Simulation summary

Q: What does r2SCAN give for trigonal Ag<sub>8</sub>Li in P-3m1, no. 164?
A: The mean atomic volume is 17.1 Å³/atom.